{"formula": "LiBa₄Nb₃O₁₂", "sg": "Im3̄m, no. 229", "xc": "PBEsol", "lowest zone-center optical phonon frequency (negative if imaginary) [cm⁻¹]": -123.6, "mean electronic dielectric constant ε∞": 5.288, "strong-absorption onset (α = 10 μm⁻¹) [eV]": 2.884, "reflectance at 589 nm [%]": 19.73, "refractive index at 589 nm": 2.598, "extinction coefficient k at 589 nm": 0.000}
{"formula": "UWN4", "sg": "P4/mmm", "case": "+1.5% biaxial strain in the (001) plane, other dimensions held", "xc": "PBEsol", "lowest zone-center optical phonon frequency (negative if imaginary) [cm⁻¹]": -508.1}